Simulation summary

Calculations on P on Si's site next to a vacancy of N in beta-Si3N4 [P63/m] (on the N site with 3 Si neighbours at a mean 1.74 Å, net spin 0 μB at charge 0 and 1 μB at charge -1) with r²SCAN + one-dimensional multiphonon theory with HSE06 coupling (remark: one charge is never the lowest (negative U); from an extrapolated curve; depends on where the coupling is taken; such values missed their lab check badly, and real capture can be far faster) yield an electron capture cross-section σn at 300 K via direct multiphonon emission, defect charge q = 0 before capture of 2.2e-16 cm².
With r²SCAN + one-dimensional multiphonon theory with HSE06 coupling, we obtain for rhenium replacing gallium (Re_Ga) in zinc-blende gallium phosphide [No. 216] (M_tot = 1 μ_B at q = +1, M_tot = 0 μ_B at q = 0) (remark: from an extrapolated curve; other routes probably dominate; such values missed their lab check badly, and real capture can be far faster) a σp (direct multiphonon, 300 K, q = 0) of 3.5e-18 cm².
Calculations on Ge on Al's site next to a vacancy of O in alpha-Al2O3 [R-3c] (net spin 0 μB at charge +3 and 1 μB at charge +2, in a metastable form at charge +3) with HISS + one-dimensional multiphonon theory with HSE06 coupling (remark: one charge is never the lowest (negative U); the pair isn't bound at some charges; the repulsion is overstated; such values missed their lab check badly, and real capture can be far faster) yield a σp (direct multiphonon, 300 K, q = +2) of 5.7e-24 cm².
With DD-r²SCAN + one-dimensional multiphonon theory with HSE06 coupling, we obtain for the oxygen–aluminum complex (O_i–Al_Ga) in InGaZnO4 (IGZO) [No. 10] (ordered cation arrangement, net magnetization 1 μB (q = -1), 0 μB (q = -2), local-minimum rather than ground-state structure for q = -2) (remark: one charge is never the lowest (negative U); the pair isn't bound at some charges; one vibration describes it poorly; from an extrapolated curve; other routes probably dominate; such values missed their lab check badly, and real capture can be far faster) a σp (direct multiphonon, 300 K, q = -2) of 1.1e-22 cm².
With DD-r²SCAN + one-dimensional multiphonon theory with HSE06 coupling, we obtain for the vacancy–nitrogen complex (Va_O–N_O) in m-hafnium oxide (first O site 4-coordinate by Hf, mean 2.20 Å, second O site 3-coordinate by Hf, mean 2.08 Å, spin-only moments 1 μB (charge 0) and 0 μB (charge -1), charge -1 in a higher-lying local minimum) (remark: such values missed their lab check badly, and real capture can be far faster) an electron capture cross-section σn at 300 K via direct multiphonon emission, defect charge q = 0 before capture of 5.2e-17 cm².
Calculations on Co on Si's site in 3C-SiC [F-43m] (net spin 3 μB at charge 0 and 4 μB at charge -1, in a metastable form at charge 0) with DD-r²SCAN + one-dimensional multiphonon theory with HSE06 coupling (remark: the spin is unsure; other routes probably dominate; such values missed their lab check badly, and real capture can be far faster) yield an electron capture cross-section σn at 300 K via direct multiphonon emission, defect charge q = 0 before capture of 5e-23 cm².
Calculations on a vacant tellurium site (Va_Te) in zinc-blende cadmium telluride [No. 216] (M_tot = 1 μ_B at q = +1, M_tot = 0 μ_B at q = 0) with HSE06 + one-dimensional multiphonon theory (remark: one charge is never the lowest (negative U); one vibration describes it poorly; near or past the s-wave limit, so it only shows fast capture; such values missed their lab check badly, and real capture can be far faster) yield an electron capture cross-section σn at 300 K via direct multiphonon emission, defect charge q = +1 before capture of 2.8e-13 cm², an electron capture cross-section σn at 450 K via direct multiphonon emission, defect charge q = +1 before capture of 2.9e-13 cm², a nonradiative electron capture coefficient at 300 K, direct multiphonon emission, for a center initially in charge state +1 of 1.1e-05 cm³/s and a local Arrhenius activation energy of the electron-capture cross-section σn at about 300 K, trap charge +1 before capture of 0.01 eV.
Calculations on carbon replacing oxygen (C_O) in HfZrO4 (HZO) [No. 7] (on the O sublattice with 2 Hf and 2 Zr neighbours, average bond length 2.19 Å, total magnetization 0 μB for q = +2 and 1 μB for q = +1, in a metastable structure at q = +2) with r²SCAN + one-dimensional multiphonon theory with HSE06 coupling (remark: one charge is never the lowest (negative U); the host also self-traps holes; such values missed their lab check badly, and real capture can be far faster) yield a σp (direct multiphonon, 300 K, q = +1) of 1.7e-18 cm².
With r²SCAN + one-dimensional multiphonon theory with HSE06 coupling, we obtain for the vacancy–phosphorus complex (Va_Si–P_Si) in zinc-blende SiGe [No. 216] (alloy with ordered site occupancy, spin-only moment 2 μ_B at charge state -1, 1 μ_B at charge state -2) (remark: the same atoms are lower as another defect; the spin is unsure; from an extrapolated curve; such values missed their lab check badly, and real capture can be far faster) an electron capture cross-section σn at 300 K via direct multiphonon emission, defect charge q = -1 before capture of 3.7e-16 cm².
With HSE06 + one-dimensional multiphonon theory, we obtain for the vacancy–tin complex (Va_O–Sn_Ga) in beta-gallium oxide (on the 6-fold O-coordinated Ga site (mean Ga–O 2.00 Å) and the 4-fold Ga-coordinated O site (mean O–Ga 2.01 Å), magnetic moment 1 μB in the +2 charge state and 0 μB in the +1 state, metastable configuration for charges +2 and +1) (remark: one charge is never the lowest (negative U); the pair isn't bound at some charges; from an extrapolated curve; near or past the s-wave limit, so it only shows fast capture; such values missed their lab check badly, and real capture can be far faster) an electron capture cross-section σn at 300 K via direct multiphonon emission, defect charge q = +2 before capture of 4.4e-13 cm², an electron capture cross-section σn at 150 K via direct multiphonon emission, defect charge q = +2 before capture of 4.6e-13 cm², an electron capture cross-section σn at 450 K via direct multiphonon emission, defect charge q = +2 before capture of 4.8e-13 cm², a nonradiative electron capture coefficient at 300 K, direct multiphonon emission, for a center initially in charge state +2 of 1e-05 cm³/s and a local Arrhenius activation energy of the electron-capture cross-section σn at about 300 K, trap charge +2 before capture of 0.00 eV.
With HISS + one-dimensional multiphonon theory with HSE06 coupling, we obtain for Mg on Ga's site next to a vacancy of Ga in wurtzite GaN [P63mc] (net spin 3 μB at charge -1 and 2 μB at charge -2) (remark: the spin is unsure; the pair isn't bound at some charges; from an extrapolated curve; other routes probably dominate; such values missed their lab check badly, and real capture can be far faster) an electron capture cross-section σn at 300 K via direct multiphonon emission, defect charge q = -1 before capture of 1.1e-23 cm² and a σp (direct multiphonon, 300 K, q = -2) of 1.2e-20 cm².
With HSE06 + one-dimensional multiphonon theory, we obtain for carbon replacing boron (C_B) in c-boron nitride (M_tot = 0 μ_B at q = +1, M_tot = 1 μ_B at q = 0) (remark: one charge is never the lowest (negative U); from an extrapolated curve; other routes probably dominate; such values missed their lab check badly, and real capture can be far faster) an electron capture cross-section σn at 300 K via direct multiphonon emission, defect charge q = +1 before capture of 4.5e-17 cm², an electron capture cross-section σn at 150 K via direct multiphonon emission, defect charge q = +1 before capture of 2.7e-17 cm², an electron capture cross-section σn at 450 K via direct multiphonon emission, defect charge q = +1 before capture of 1.9e-16 cm², a nonradiative electron capture coefficient at 300 K, direct multiphonon emission, for a center initially in charge state +1 of 8.2e-10 cm³/s and a local Arrhenius activation energy of the electron-capture cross-section σn at about 300 K, trap charge +1 before capture of 0.07 eV.